DFT results

Task: estimate the ωB97M-V/SMD//B3LYP-D4 result for the intermediate in the aqueous cleavage of the Ti-N bond of Ti(OH)3-NH2 (a cluster model of the oxidised surface of a nitride of Ti) by HF with H3O⁺ (3 further explicit waters, etchant at 1 mol/L, its parts already together, a path on which the metal first binds the new group; at this point: with the bond whole and a new group other than water on the metal).
Answer: Wiberg bond index of the Ti–N bond to the leaving group 0.39, IAO charge on the central Ti atom 1.43 e, q_IAO(leaving N) -0.79 e and Wiberg bond index of the newly formed Ti–F bond 0.68